Calculated properties

According to HSE12s, the (001) surface of monazite-type SrSeO4 (6.9 Å film) has an EA of 2.8 eV.
According to M06-SX, Ti3FeAl3Si2 (P-62m) has an electronic DOS in a window of about ±0.4 eV centered on the Fermi energy of 0.376 states/eV per atom.
At the HSE12 level, the (110) surface of PdTa2 (#69) (13.8 Å film) shows a workfunction of 4.3 eV.
According to PBEsol, the (110) surface of RuIrCuAl (P4mm) (4.0 Å film) has a surface energy per unit area of 2.3 J/m^2.